* Ti$_{2}$W$_{4}$Tc [I4/mmm], pair: Ti W: a learned potential lowest antisite-pair formation energy from a machine-learning interatomic potential -0.14 eV, ML-potential energy of the most stable other small-cell ordering relative to this one -7 meV atom⁻¹
* LiSrBi$_{2}$Br [I4/mmm]: r2SCAN+rVV10 ΔH$_{f}$ -1.1 eV atom⁻¹